Simulation summary

MgYPd (P-62m), (10-10) surface, 6.4 Å film by r2SCAN → average nearest-neighbour interatomic distance 2.786 Å, slab thickness between the outermost nuclei 4.943 Å, shortest interatomic distance d_min 2.684 Å